First-principles data

According to r2SCAN with HSE06 band edges, interstitial Pt in ferroelectric LiTaO3 in R3c (remark: a lower state may be missing; a further charge may be stable; the carriers may be the host's own; a charge may not be stable; the guest may have taken a host atom's site) has a highest stable charge state of 6 e.
According to RPBE//rev-vdW-DF2, Al(N(CH₃)₂)Cl* → AlCl* + N(CH₃)₂* on the Al-terminated Ni₂Al₃(10-11) surface has a forward barrier Ea,fwd, referenced to the adsorbed reactant of 0.77 eV.
At the DFT (r2SCAN) level, an O atom (bonded to 2 In and 1 Ga; 3.69 Å from the defect) at interstitial H (charge +1; as a hydroxyl; nearest metals Ga at 2.6 Å, Ga at 2.6 Å, Ga at 2.7 Å, Ga at 3.1 Å and In at 3.3 Å) in amorphous In-Ga oxide (In:Ga = 1:2) (remark: not checked against measurements; a learned potential made the glass; includes a lasting rearrangement of the glass; without the cell's charged background, about 0.2 eV higher per unit of positive charge; with the core hole its sign may differ) shows an initial-state chemical shift of the O 1s binding energy from its mean in the defect-free film of 0.23 eV and an initial-state O 1s core-level binding energy shift relative to the same atom in the defect-free structure of -0.01 eV.
According to HSE06-D3(BJ), the band of the antisymmetric Si-O stretch of O bonded to two Si (one mode per cell) at the reacting site after the step O-H* + SiMe3(NMe2) → O-SiMe3* + HNMe2 on (10-10) surface of α-quartz SiO₂ bearing 7.6 vicinal silanols per nm² (1.3 nm² per periodic cell) (remark: not checked against measurements; the product may have lower forms) has a surface-normal component of the infrared intensity per cell of 210 km/mol.
According to r2SCAN+rVV10, the band of the C-O stretch of O bonded to C and Cu (one mode per cell) at the reacting site after the step Cu(acac)2 → Cu(acac)* + acac* on bare ruthenium (0001) substrate (1.0 nm² per periodic cell) (remark: not checked against measurements; the product may have lower forms) has a surface-normal component of the infrared intensity per cell of 7.3 km/mol.
According to r2SCAN+rVV10, the antipolar Pbca phase of ZrO₂ with 3.12% of anion sites occupied by N and 1.56% of O sites left vacant for charge compensation (constrained to polar-phase (111) (ε_biaxial = -2%), own most stable orientation, Zr₃₂O₆₁N₂ per cell) has a mean net Bader charge of Zr of 2.67 e, a mean net Bader charge of O of -1.34 e and a mean net Bader charge of N of -1.68 e.
At the harmonic transition-state theory on optB88-vdW//rev-vdW-DF2 level, the elementary step Al(CH₃CH(CH₂)CH₃)2* + RuF₅* → Al(CH₃CH(CH₂)CH₃)2F* + RuF₄* on RuAl(110) with mixed Al/Ru termination (remark: the same calculation in rev-vdW-DF2 missed its lab check on barriers) shows a log10 of the reverse rate coefficient in s⁻¹ per surface site at 300 °C, for unit coverages of the reacting species of -2.7.
At the r2SCAN ΔSCF level, a pair made of Si substituting for Al and a vacant Al site in rhombohedral LaAlO₃ in R-3c (charge -2, atom: O with 1 Si at 1.71 Å and 4 La at 2.46 to 2.72 Å, 1.7 Å from the defect) (remark: such values missed their lab check) shows an O 1s core-level shift (CLS) referenced to the ideal bulk crystal of -0.42 eV, an initial-state contribution to the O 1s core-level shift relative to the perfect crystal of -0.39 eV and a final-state contribution to the O 1s core-level shift relative to the perfect crystal of -0.03 eV.